Rh(acac)3* -> Rh(CH3C(O)CHC(CH2)O)(acac)2* + H* on Rh(111), C2H5 precoverage 3.2 per nm², 1.57 nm² cell, acac: acetylacetonate
functional: harmonic transition-state theory on r²SCAN+rVV10//rev-vdW-DF2
remark: the same calculation in rev-vdW-DF2 missed its lab check on clean surfaces' barriers; any barrier to entering the layer is left out; the slab's lower magnetic state isn't used; may be too fast, as any rise to the separated fragments isn't counted
log10 of the reaction probability per collision from the gas (300 °C, if the layer doesn't block it): 0.0

RuSi in Pm-3m, in tension along [211], other stresses relaxed
functional: r2SCAN meta-GGA
remark: past the first instability in r2SCAN
transverse strain (perpendicular to the load and to [01-1], at 22.5% tensile strain): -4.3 %
transverse strain (perpendicular to the load and to [01-1], at 25% tensile strain): -4.5 %
transverse strain (perpendicular to the load and to [01-1], at 27.5% tensile strain): -4.8 %

first transition state in the aqueous cleavage of the W-N bond of WO2(OH)-NHWO2OH (a cluster model of the oxidised surface of a nitride of W) by F⁻, 3 further explicit waters, etchant at 1 mol/L, a path on which the metal first binds the new group; at this point: W-F forms and H transfer
functional: B3LYP-D4/C-PCM
W-N distance (bond to the leaving group): 2.058 Å
magnitude of the imaginary frequency: 42 cm-1
W-F distance (forming bond): 2.709 Å
angle between the forming bond and the bond to the leaving group: 69 degrees

In-Ga-O in the amorphous phase (In:Ga at. ratio 1:5), O atom (neighbours Ga at 1.85 Å (which has 4 O), Ga at 1.91 Å (5 O), Ga at 1.97 Å (4 O)), quenched, defect-free, sample ID 2, 1 eV broadening applied, energy calibrant: measured ZnO peak
functional: r²SCAN with half a core hole
remark: such values missed their lab check; a learned potential made the glass
onset of the O K-edge absorption (where the cross-section reaches 0.25 Mb): 532.79 eV
centroid of the O K-edge absorption (over 528 to 548 eV): 539.05 eV
peak energy of the O K-edge absorption (1st of 3 peaks): 535.6 eV
peak energy of the O K-edge absorption (2nd of 3 peaks): 544.4 eV
peak energy of the O K-edge absorption (3rd of 3 peaks): 547.2 eV

the reaction RhCl3* → RhCl2* + Cl* on Al/Rh-terminated RhAl(110) precovered with 5.9 Cl per nm², 1.01 nm² cell
functional: optB88-vdW//rev-vdW-DF2
remark: the same calculation in rev-vdW-DF2 missed its lab check on clean surfaces' barriers; the saddle has no imaginary mode on a rigid slab; any barrier to entering the layer is left out
energy of the transition state relative to the gas-phase reactant: -3.11 eV

O diffusion along the Σ11 (113)[1-10] symmetric tilt grain boundary in fcc Ag
functional: r2SCAN meta-GGA
remark: this method missed its lab check
energy of the substitutional O above the most stable state of O there: 0.68 eV
energy of the interstitial O above the most stable state of O there: 0.00 eV

vacancy-compensated La-doped HfO2 (monoclinic, P21/c) with 6.25% La on cation sites and 1.56% vacancies on O sites, lattice-matched to the polar phase's (001) plane under -3% biaxial strain, own minimum-energy orientation, cation disorder from a single Hf30La2O63 SQS
functional: DFT-LDA
remark: not checked against measurements
energy relative to the polar Pca21 film: -9.9 meV per formula unit

(001)Si/HfO2 structure, Si atom (bonded to 1 O at 1.60 Å and 3 Si at 2.33 to 2.53 Å; bonded to the added O; 0.5 Å into the Si from the interface) at a Si dangling bond (backed by three Si) with added O (charge -1; 0.1 Å into the amorphous HfO2 from the interface) in a stack
functional: r²SCAN ΔSCF on HSE06 geometries
remark: atoms' shifts narrowly missed their lab check; one small model of the interface; the frozen core made Si's shifts 12% too large in test molecules
core-level Si 2p binding-energy shift (relative to the same atom without the defect): 0.35 eV

HF cleavage of Si-C in SiF3-CH2OH(aq), a cluster model of a low-κ film as made or after plasma, 3 additional explicit water molecules, 1 M etchant, associative mechanism
functional: DLPNO-CCSD(T)/CBS//B3LYP-D4 plus ωB97M-V/SMD solvation
remark: this method missed its lab check
Gibbs energy of the reactant complex relative to the separated reactants (25 °C): 28.8 kJ/mol
Gibbs energy of the first transition state relative to the separated reactants (Si-F forms and 2 H transfers, 25 °C): 41.1 kJ/mol
Gibbs energy of the intermediate relative to the separated reactants (adduct, 25 °C): 2.3 kJ/mol
Gibbs energy of the second transition state relative to the separated reactants (Si-O forms, Si-C breaks and 3 H transfers, 25 °C): 132.4 kJ/mol
Gibbs energy of the product complex relative to the separated reactants (25 °C): -108.5 kJ/mol

a single W adatom on Cu(111) with Ga in a quarter of its top layer
functional: DFT (PBEsol)
remark: the same calculation in r2SCAN+rVV10 missed its lab check on metal adatoms; functionals disagree on its spin; the added element's arrangement is assumed
adsorption energy from the free atom (negative if bound): -3.720 eV

HfSiO4 in I41/amd, N on O's site next to a vacancy of O, in its lowest form at each charge
functional: DD-r²SCAN
remark: its two charges lie on unlike sites or axes; not checked against measurements
transition level above valence band (+1/-1): 4.53 eV
pressure coefficient of the transition level's height above the valence band (+1/-1): -9 meV/GPa
pressure coefficient of the transition level's depth below the conduction band (+1/-1): 34 meV/GPa

zinc-blende GaAs in F-43m, N on As's site next to a vacancy of Ga, in its lowest form at each charge
functional: HSE06 hybrid DFT
relaxation volume (charge -2, Fermi level at the valence band top): -30.8 Å³
relaxation volume (charge -2, Fermi level at the conduction band bottom): -68.6 Å³
slope of the formation energy with tensile biaxial strain in the (001) plane (charge -2, Fermi level at the valence band top, minimum over orientations): 136 meV/%
slope of the formation energy with tensile biaxial strain in the (001) plane (charge -2, Fermi level at the valence band top, maximum over orientations): 171 meV/%
slope of the formation energy with tensile strain under uniaxial stress along [110] (charge -2, Fermi level at the valence band top, minimum over orientations): 36 meV/%
slope of the formation energy with tensile strain under uniaxial stress along [110] (charge -2, Fermi level at the valence band top, maximum over orientations): 132 meV/%

Zn2SnO4 (P4122) with 3.12% of the O sites occupied by F (1.5×10²¹ cm⁻³), neutral dopants in a periodic cell, adjacent to 3 Zn and 1 Sn, pure-host r2SCAN lattice, point group 1 at the site, spin-orbit coupling excluded
functional: LAK on r²SCAN geometries
remark: the same calculation in HSE06 missed its lab check; another form is close in energy, and other methods may prefer it
optical effective mass along c (undoped host with as many electrons in rigid bands): 0.460 m_e
optical effective mass perpendicular to c (undoped host with as many electrons in rigid bands): 0.470 m_e

an O vacancy holding one H in amorphous In-Ga-Zn oxide (In:Ga:Zn = 3:1:2), mean over sites
functional: HSE06 + transition-state theory with r²SCAN prefactors
remark: a learned potential made the glass; not checked against measurements; in r2SCAN it would probably ionise first at some sites
log10 of the lowest-barrier hop's rate per second (charge +1, from H on metal to a hydroxyl, at 250 °C): 1.7

diamond cubic Si in No. 227, defect pair of a gallium substitutional and a manganese interstitial defect, μ_tot(q = +1) = 5 μB, μ_tot(q = 0) = 4 μB
functional: r2SCAN meta-GGA
remark: this method missed its lab check
transition level above valence band (+1/0): 0.47 eV
transition level below conduction band (+1/0): 0.31 eV

CuAl2 in No. 140, W randomly substituted for Al, 11.9 defects per 100 lattice sites, i.e. 18% of the Al sublattice
functional: LDA on PBEsol geometries
remark: a cell changed shape, which a film might not allow
density of states at the Fermi level: 0.40 states/(eV atom)